Formula & Symmetry & System & Theory & Remark & Result \\
\hline
SnO2 (P42/mnm) with W on 4.17% of the Sn sites (1.1×10²¹ cm⁻³) & - & periodic array of neutral dopants, at the undoped r2SCAN lattice, no spin-orbit coupling & r²SCAN & not checked against measurements; dopant states pin the Fermi level, so the carrier count is an estimate & shift of the valence band edge on doping (aligned at the host's cores) -0.043 eV; spectral weight kept by the valence band edge 99 %; share of the valence band edge on W 0.0 %; spin splitting of the valence band edge (minority minus majority) 0.000 eV; shift of the conduction band edge on doping (aligned at the host's cores) 0.094 eV; spectral weight kept by the conduction band edge 82 % \\
N2 adsorbed on Mo(321) & - & - & RPBE//rev-vdW-DF2 & the same calculation in rev-vdW-DF2 missed its lab check & adsorption energy (negative if bound) -0.99 eV; formation energy (against NH3(g) and H2(g)) 0.62 eV \\
H/Cu(111) at a coverage of 13.7 atoms/nm² & - & recoil ejection of Cu from the surface, kick along the outward normal to the Cu atom, which has 9 Cu-Cu and 3 Cu-H bonds to the surface and lies 0.79 Å below the highest atom, 0.66 nm² cell at 0 K & r2SCAN+rVV10 on r2SCAN geometries & the same calculation in r2SCAN missed its lab check on differences between elements' cohesive energies & frozen-atom removal energy (to take neutral Cu far away with every atom frozen) 5.50 eV \\
gas-phase ion-pair formation e⁻ + RhCp(CNMe) → RhCp⁺ + CNMe⁻ (as loosely held pieces) + e⁻ & - & CNMe: methyl isocyanide & PBE0-D3(BJ)//ωB97X-D3(BJ) & not checked against measurements; a ground state's spin is unsure & thermochemical threshold energy at 0 K 8.85 eV \\
amorphous In-Ga-Zn oxide (In:Ga:Zn = 1:2:1) & - & O atom (bonded to 1 In and 3 Ga; 3.27 Å from the defect) at an O vacancy (charge +2; the missing O was bonded to 1 In and 2 Ga; nearest metals In at 1.8 Å, Ga at 1.9 Å, Ga at 2.2 Å, Ga at 3.5 Å and Zn at 3.7 Å) & r²SCAN & such values missed their lab check; a learned potential made the glass; includes a lasting rearrangement of the glass; the sign means little, as η is near 1 & quadrupole coupling C_Q of ¹⁷O 2.65 MHz; field-gradient asymmetry η 0.99 \\
OH-terminated α-cristobalite SiO$_2$(101) (4.9 single silanols/nm²) & - & etch step (*O)2SiF2 + HCl(g) + H2O(g) → (*O)SiClF2 + *OH + H2O(g) (HCl breaking the Si-O back bond, with H2O as the proton's relay; once the site has reacted with 1 HF), 1.63 nm² surface cell & rev-vdW-DF2//r2SCAN+rVV10 & not checked against measurements & reaction energy (from the separated reactants to the separated products) 0.33 eV; reaction energy (from the separated reactants to the separated products, at the best site found) 0.03 eV; reaction energy (from the separated reactants to the adsorbed products, before desorption) -0.27 eV \\
wurtzite InN & P63mc & vacancy on In's site, charge -3, no free-carrier scattering, averaged over directions & r2SCAN + T-matrix and Boltzmann transport & this method missed its lab check on dopants that give free carriers; the defect's scattering is probably a little low; rough, as it's largely extrapolated to long waves; a lower structure may have been missed; this charge state may not be the stable one & lattice thermal conductivity at 300 K (1e21 defects/cm³) 9.46 W/(m K) \\
diamond cubic silicon & Fd-3m & F$_{Si}$ center, q = +1, F relaxed off-site, no electron–phonon scattering, defect density 1e20 cm⁻³ & r2SCAN + T-matrix and Boltzmann transport & this method missed its lab check on dopants that give free carriers; rough, as an atom is too loosely held to be harmonic & mean phonon-defect scattering rate (1 THz) 4.1 ns⁻¹; mean phonon-defect scattering rate (1.5 THz) 700 ns⁻¹; mean phonon-defect scattering rate (2 THz) 43 ns⁻¹; mean phonon-defect scattering rate (3 THz) 180 ns⁻¹; mean phonon-defect scattering rate (4 THz) 150 ns⁻¹; mean phonon-defect scattering rate (6 THz) 190 ns⁻¹ \\
Si$_3$H$_8$_ads + F_ads → SiH$_3$SiH$_2$SiH$_2$_ads + HF_ads over PtSi(011) with Si termination (cell axes b < a < c) & - & - & rev-vdW-DF2 & not checked against measurements & reaction energy (each species adsorbed separately) 0.84 eV \\
gas-phase reaction GaMe2(hfac) → GaMe2 + hfac & - & hfac: hexafluoroacetylacetonato & PBE0-D3(BJ) & not checked against measurements & bond dissociation enthalpy at 298 K 466.7 kJ/mol; reaction entropy at 298 K and 1 bar 213 J/(mol K) \\
bare Ru(0001) & - & O atom (in C4CrO4; bonded to C, and to Ru of the surface; O-C 1.22 Å, O-surface Ru 2.19 Å) of reacted Cr(CO)6 (split into C4CrO4 (on Ru) and 2 × CO (on Ru)), coverage 0.99 per nm² & r2SCAN on r2SCAN+rVV10 geometries & other products may be lower & Bader charge of O (ground state) -1.14 e; Bader charge of O (with the core hole, counting its charge) -0.75 e; adsorbate's gain of Bader electrons with the core hole (which overstates the charge transfer) 0.87 \\
Ga-doped polar orthorhombic Hf$_{0.5}$Zr$_{0.5}$O$_2$ (Pca2₁) with Ga on 6.25% of cation sites and charge-compensating vacancies on 1.56% of O sites & - & one Hf$_{15}$Zr$_{15}$Ga$_2$O$_{63}$ quasi-random supercell as a single-domain (111) film, equibiaxial strain of +1%, Voigt axes set with 1 on the long axis and 3 on the polarization vector counted from the fluorite structure & LDA & not checked against measurements & piezoelectric constant d33,f of a clamped film (along its normal) -0.99 pm/V \\
NaCl-type AlN with 25% Zn and 25% Hf substitution on the cation sublattice & - & 0 GPa, Al$_{24}$Zn$_{12}$Hf$_{12}$N$_{48}$ quasirandom supercell, single configuration & r²SCAN & the same calculation in r2SCAN+rVV10 missed its lab check & energy relative to the wurtzite phase 233.8 meV per formula unit \\
ionizing electron–W(CO)$_4$ collision producing W(CO)$_3$ + CO⁺ + 2e in the gas phase & - & - & r2SCAN-D4//ωB97X-D3(BJ) & not checked against measurements & thermochemical threshold energy at 0 K 15.95 eV \\
the reaction Al(C2H5)3* + RuCl2(CO)3* → Al(C2H5)3Cl* + RuCl(CO)3* on Al-terminated RuAl(100) & - & - & optB88-vdW//rev-vdW-DF2 & this method puts whole depositions too far uphill; a pose with a barely broken bond is lower & reaction energy (each species adsorbed separately) -0.44 eV \\
the reactant complex of the gas-phase reaction Ru(chd)(CO)2 + C6H5OH → RuH(OC6H5)(chd)(CO)2 & - & singlet; second reactant: a molecular model of a phenolic hydroxyl; surface modeled: an oxidised carbon mask, or a resist; chd: 1,3-cyclohexadiene & r2SCAN-D4//ωB97X-D3(BJ) & not checked against measurements & enthalpy at 298 K relative to the separated reactants -72.8 kJ/mol \\